Al2NP (space group P3m1), neutral N vacancy (site 2 of 2), 32-atom cell
functional: r2SCAN
calculated HOMO-LUMO energy gap ΔEHL: 0.000 eV

trigonal Ga6NP5 (space group P3m1, No. 156), neutral gallium vacancy (site 3 of 6), 48-atom cell
functional: PBEsol
calculated HOMO-LUMO energy gap ΔEHL: 0.000 eV